{"formula": "alpha-iron", "case": "Mn at a substitutional site (MnFe), 12.5% Mn", "xc": "revPBE", "DOS within ~0.4 eV of E_F [states/eV per atom]": 1.040, "spin polarisation in the vicinity of the Fermi level [%]": 43.57, "total spin moment m_s of the cell [μB]": 15.71, "maximum atom-resolved spin moment [μB]": 2.143}
{"formula": "Sb1 Sc1 Se2 Te1", "sg": "R3m, no. 160", "xc": "PBE+D3(BJ)", "cell volume per atom [Å³ per atom]": 26.2}
{"formula": "alpha-boron", "case": "(0001) surface, 4.2 Å film", "xc": "r2SCAN", "work function φ [eV]": 5.23, "experimental value": "B (phase not stated): work function = 4.6 eV (approximate, photoelectric threshold)"}
{"formula": "C2 Mo1 Si1", "sg": "P3m1, no. 156", "case": "neutral Si vacancy (VSi) (site 2 of 2), 32-atom cell, from the pure elements", "xc": "PBE", "remark": "doubtful: it includes the strain energy of another functional's geometry", "ΔE_f [eV]": 6.20}
{"formula": "beta-silicon nitride", "case": "neutral Li interstitial defect (Li_i), 28-atom cell, Si-rich", "xc": "LDA", "ΔE_f [eV]": 1.90}
{"formula": "Ge3 Si2 Sn1", "sg": "P3m1, no. 156", "case": "(11-20) surface, 6.1 Å film, hydrogen-capped", "xc": "PBEsol", "E_vac − E_CBM [eV]": 3.28}
{"formula": "Hf1 Se4 Ta1", "sg": "P-6m2, no. 187", "case": "Se-site Br (BrSe) (next to 3 Hf), 1 in 16", "xc": "PBE+D3(BJ)", "cell parameter a [angstrom]": 3.519, "c-axis lattice parameter [angstrom]": 12.75, "mean distance between the dopant and its 3 nearest neighbours [angstrom]": 2.765, "ΔV/V (per-atom volumes) [%]": 0.281}
{"formula": "ordered Ge0.5Si0.5O2", "sg": "Pmn21, no. 31", "case": "(100) surface, 5.6 Å film", "xc": "PBE+D3(BJ)", "calculated band gap [eV]": 2.73}